GAM run on RbFeSe2 (space group C2/c) finished: computed band gap = 0.67 eV